{"formula": "monoclinic HfO2", "sg": "P21/c, No. 14", "case": "Li–N defect pair (Li_i–N_O), lowest-energy configuration for each charge state", "xc": "DD-r2SCAN", "remark": "the pair may not be bound; not checked against measurements", "lowest eigenvalue of the elastic dipole tensor in charge state +2, with the Fermi level at the VBM (positive for lattice expansion) [eV]": 2.2, "intermediate principal value of the elastic dipole tensor (positive = expansive) for charge state +2, Fermi level at the VBM [eV]": 11.1, "largest principal elastic dipole component, q = +2, Fermi level referenced to and set at the VBM (positive sign for lattice dilation) [eV]": 12.1}
{"formula": "4H-SiC", "sg": "P63mc", "case": "Hg on Si's site, in its lowest form at each charge", "xc": "r2SCAN", "remark": "not checked against measurements", "lowest eigenvalue of the elastic dipole tensor in charge state -2, with the Fermi level at the VBM (positive for lattice expansion) [eV]": 14.4, "intermediate principal value of the elastic dipole tensor (positive = expansive) for charge state -2, Fermi level at the VBM [eV]": 14.4, "largest principal elastic dipole component, q = -2, Fermi level referenced to and set at the VBM (positive sign for lattice dilation) [eV]": 23.4}